compound; space group; case; theory; quadrupole coupling eQVzz/h of ¹⁴N [MHz]; net spin on the atom (in its Voronoi cell) [electrons]
beta-Si3N4; P63/m; vacancy of N next to a vacancy of Si, charge 0, spin 1/2, on the N site with 3 Si at a mean 1.73 Å, about Cs symmetry, nucleus: N with 2 Si at 1.62 to 1.63 Å, 3.06 Å from the atom with the most spin, mean of 2 alike; r²SCAN on HSE06 geometries; -0.90; 0.080